Simulation summary

With r2SCAN, we obtain for CsVN2 in Fd-3m, no. 227 (-1% uniaxial strain along [110]) an energy relative to the unstrained cell of 0.830 meV/atom and a uniaxial stress, positive in tension of -1.377 GPa.
Calculations on Hg6TeS5 in P31m, no. 157 with LDA yield a volume of 26.2 Å³ per atom.
Calculations on Rb4WO5 in I4, no. 79 (on the lattice of Cs4WO5) with mBJ yield a theoretical smallest direct gap of 4.888 eV.
With r2SCAN, we obtain for DyCu2Pb in Fm-3m, no. 225 a net moment of 1.18 μB per atom.
With SG4, we obtain for Sb3Te4 in P6_3/m, no. 176 an energy of formation of 0.03 eV per atom.
Calculations on Ge2H12B2N2 in P2_1/c, no. 14 with HSE06 yield a theoretical smallest direct gap of 5.075 eV.
Calculations on La2NiAs in Pnma with r2SCAN yield a volume of 24.8 Å³ per atom.
Calculations on HfZrAg in P4/nmm, no. 129 with PBEsol yield a bulk modulus of 118 GPa.
With PBEsol, we obtain for YAgSeTe in R-3m, no. 166 (on the lattice of LaAgSeTe) a hole mass (harmonic mean over directions) of 0.727 m_e.
With PBEsol, we obtain for SrScIr2Ga2 in P-3m1, no. 164 a volume of 19.8 Å³ per atom.
With MACE-MPA-0 (machine-learned potential), we obtain for Sc2NAs in R-3m, no. 166 a volume of 15.5 Å³ per atom.
With PBEsol, we obtain for CaMgSn2O6 in Pmn2_1, no. 31 (on the lattice of CaMgTi2O6) a mean electron mass of 0.36 electron masses.
With r2SCAN, we obtain for Ba2Zn2Pb in C2/c, no. 15 an elastic Debye temperature of 147.2 K.
With SOGGA, we obtain for Sc3Ti5P8 in R-3m, no. 166 a volume of 15.9 Å³ per atom.
With HSE06, we obtain for Ba2SiO4 in P21/m (-2.4% biaxial strain in the (100) plane) a mean electron mass of 0.45 electron masses.
With TPSS, we obtain for ZrTi2NiSi4 in Pm, no. 6 a density of states within about 0.2 eV of the Fermi level of 0.582 states/eV per atom.
With HSE06, we obtain for H8N2ClF in F-43m, no. 216 (at 2.5 GPa) a lattice constant a of 7.095 Å, a density of 1.683 g/cm³, a mean distance to the nearest neighbour of 1.200 Å, a shortest distance from F to its first shell of neighbours of 2.038 Å, a longest distance from F to its first shell of neighbours of 2.038 Å and a change in volume of -7.056 %.
With r2SCAN, we obtain for Ru5RhPt2 in P3m1 (+0.75% uniaxial strain along [11-20]) a volume of 14.1 Å³ per atom.
Calculations on Sr2Sb2O7 (strontium pyroantimonate) in Cmcm, no. 63 with MACE-MPA-0+D3(BJ) (machine-learned potential) (remark: without LO-TO splitting) yield a top optical phonon of 742 cm⁻¹.
Calculations on PdV2Se6 in C2/m, no. 12 with r2SCAN+D3(BJ) yield an energy of formation of -0.61 eV per atom.
With r2SCAN+D3(BJ), we obtain for C14H4S12 in P-1, no. 2 (+3% uniaxial strain along [010], other dimensions held) (remark: doubtful: the cells may differ in a second way, such as a distortion that only some of them made, so their differences needn't come from the stated change) a hole mass (harmonic mean over directions) of 1.367 m_e, an energy relative to the unstrained cell of 1.360 meV/atom and a uniaxial stress, positive in tension of 0.625 GPa.
With HSE06, we obtain for MnZn2Al6 in P-62c a density of states within about 0.4 eV of the Fermi level of 0.348 states/eV per atom, a spin polarisation near the Fermi level of -9.71 % and a largest spin moment on one atom of 3.720 μB.
Calculations on HfMnCoRh in F-43m, no. 216 with r2SCAN yield a density of states within about 0.2 eV of the Fermi level of 0.316 states/eV per atom, a mean Fermi velocity of 4.745 10⁵ m/s, a spin polarisation near the Fermi level of 67.51 %, a shear modulus (Hill average) of 68.90 GPa, a Young's modulus (Hill average) of 182.4 GPa and an elastic constant C11 of 229.1 GPa.
With HSE06+D3(BJ), we obtain for C17H13F3O5S in P-1, no. 2 (at 1 GPa) a theoretical smallest direct gap of 2.547 eV.